DFT results

| Crystal | Space group | Theory | D_calc [g/cm^3] | ⟨d_NN⟩ [Å] | Cell length a [Å] | Length of lattice vector b [Å] | Lattice constant c [Å] | Average of the 6 shortest interatomic distances from the Lu site [Å] |
|---|---|---|---|---|---|---|---|---|
| orthorhombic lanthanum lutetium oxide | #74 | DFT (r2SCAN) | 8.105 | 2.229 | 5.934 | 8.486 | 5.889 | 2.210 |